We ran HSE06 on r2SCAN geometries on c-SrTiO3:Ta (Pm-3m) with Ta_Ti on 12.5% of Ti sites, 2.1×10²¹ cm⁻³ (periodic array of neutral dopants, at the undoped r2SCAN lattice, no spin-orbit coupling) (remark: not checked against measurements; forms that distort the whole host were lower) and found that its average position of the lowest majority-spin Ta d state in the conduction band above E_VBM is 6.35 eV, its bottom of the lowest Ta d level in the majority-spin channel of the conduction band, relative to the valence band maximum is 6.33 eV, its maximum energy of the lowest majority-spin Ta d-like conduction-band resonance above E_VBM is 6.36 eV, its filling fraction of the lowest majority-spin Ta d level resonant with the conduction band is 0.0 % and its share on Ta of the lowest majority-spin Ta d level in the conduction band is 54 %.